PBEsol run on polar orthorhombic (Pca21) Hf0.25Zr0.75O2 with uncompensated vacancies on 1.56% of the O sites, stress-free, one quasi-random Zr24Hf8O63 cell (remark: not checked against measurements) finished: Hill bulk modulus = 207 GPa, Hill shear modulus = 105 GPa
transition-state theory on RPBE with PBEsol's prefactor run on a single Rh adatom at a B step (with a triangular microfacet), with Co in every second site of its edge, of Rh(111) (remark: the same calculation in r2SCAN+rVV10 missed its lab check on barriers; the added element's arrangement is assumed) finished: rate per path of hopping on the terrace (25 °C) = 2.6e+09 s⁻¹, rate per path of hopping on the terrace (100 °C) = 9.9e+09 s⁻¹, rate per path of hopping on the terrace (250 °C) = 4.7e+10 s⁻¹
r²SCAN+rVV10 run on SnF4(001) slab, reaction Sn* + 4 F* + 2 pyridine(g) → Sn vacancy + SnF4(py)2(g) (py = pyridine) at a top Sn atom (originally bonded to 6 F), in-plane supercell area: 1.65 nm2 (remark: not checked against measurements) finished: overall reaction energy per atom removed = 1.79 eV
LDA run on w-GaN:Y with Y at 33.3% of cation sites, (0001)-oriented film at 0% biaxial strain, single Ga32Y16N48 special quasirandom structure (remark: the same calculation in r2SCAN+rVV10 missed its lab check) finished: optical permittivity perpendicular to c = 6.48, optical permittivity along c = 6.52
r²SCAN+rVV10 with HSE06 band edges run on γ-indium monoselenide (space group R3m, #160), C_Se defect, at the 3a Wyckoff position, CN = 3 (In), d_avg = 2.65 Å, Δμi = 0 for all exchanged species, referenced to the pure elements (remark: not checked against measurements) finished: formation energy with Fermi level in mid gap = 4.94 eV, most stable charge with Fermi level in mid gap = -1 e
ωB97X-D3(BJ) run on gas-phase silylation Co(acac)2 + SiH4 → Co(SiH3)(acac) + Hacac, Hacac: acetylacetone (enol), acac: acetylacetonate finished: Co-O distance (reacting bond in the first reactant) = 1.95 Å, Co-O Mayer bond order (reacting bond in the first reactant) = 0.97, Hirshfeld charge on the Co in the first reactant = 0.43 e, H-Si distance (reacting bond in the second reactant) = 1.48 Å, H-Si Mayer bond order (reacting bond in the second reactant) = 0.96
r²SCAN+rVV10 on rescaled rev-vdW-DF2 geometries run on layer of atomic O on the Al/Ir-terminated IrAl(110) surface, O at a coverage of 9.8 × 10¹⁸ atoms m⁻² (remark: the same calculation in rev-vdW-DF2 missed its lab check on pure metals) finished: mean adsorption energy per O atom (O taken from gaseous H2O minus H2, negative if exothermic) = -0.52 eV
PBE0-D3(BJ)//ωB97X-D3(BJ) run on gas-phase dissociative electron attachment e⁻ + Rh(allyl)3 → Rh(allyl)2⁻ + allyl (remark: not checked against measurements) finished: thermochemical threshold energy at 0 K = 0.53 eV